formula, space group, system, functional, remark, result
α-CO, P213, -, r²SCAN+rVV10, -, computed electronic band gap 6.3 eV
Ag2HgSiS2Te2, C2, -, GW (G0W0@r²SCAN), -, "computed direct gap E_g,dir 1.210 eV"
RuRhCo6, "Pmm2, No. 25", +2% biaxial strain in the (001) plane, PBEsol, -, density of states within about 0.2 eV of the Fermi energy 1.165 states/eV per atom; spin polarisation near the Fermi level -14.96 %; largest atomic spin magnetic moment 1.670 μB; avg. in-plane stress (+ = tension) 8.372 GPa
URuSn5, "P4/mmm, No. 123", -, LDA (VWN), -, density of states within about 0.2 eV of the Fermi energy 1.493 states/eV per atom; spin polarisation near the Fermi level 64.25 %; largest atomic spin magnetic moment 2.030 μB
Sc4InSnC2, "P-6m2, No. 187", -, HSE06, -, computed electronic band gap 0.0 eV
Mg4HgPbSe4Te2, "Cm, No. 8", "+3% biaxial strain in the (010) plane, other dimensions held", PBEsol, -, harmonic average of the effective mass of holes over crystal directions 0.852 m0; E_strained − E_unstrained 13.08 meV per atom; avg. in-plane stress (+ = tension) 2.218 GPa
ordered Mg0.375Zn0.625S0.75Te0.25, "P3m1, No. 156", -, vdW-DF2, -, computed electronic band gap 0.3 eV
LaPbBi2, "P4/mmm, No. 123", -, PBEsol, -, K_0 57 GPa
ordered Na2Al0.5Ga0.5F5, "C2/m, No. 12", -, r²SCAN, -, "computed direct gap E_g,dir 6.812 eV"
UAl3, Pm-3m, "+2.25% uniaxial strain along [001], other dimensions held", SevenNet-0 (machine-learned potential), not the ground state, frequency of the lowest Γ-point optical mode (negative values denote imaginary frequencies) 112.1 1/cm
NbCd3, "Pm-3m, No. 221", -, LDA, doubtful: it includes the strain energy of another functional's geometry, E_form 0.1 eV per atom
ordered Cd0.4Hg0.6Se0.4Te0.2S0.4, "Pm, No. 6", -, r²SCAN, -, E_form -0.4 eV per atom
Ge2Si3, Imma, -2% biaxial strain in the (010) plane, r²SCAN, -, computed electronic band gap 0.3 eV
CH3Cl, P21/c, -, r²SCAN+D3(BJ), -, mean atomic volume 12 Å³ per atom
Pd3Ag2, "P4/mmm, No. 123", "+2% biaxial strain in the (001) plane, other dimensions held", r²SCAN+SOC, -, computed electronic band gap 0.0 eV
CoCu, "Pm-3m, No. 221", -, SevenNet-l3i5 (machine-learned potential), without LO-TO splitting, highest-frequency Γ mode without LO–TO splitting 279 1/cm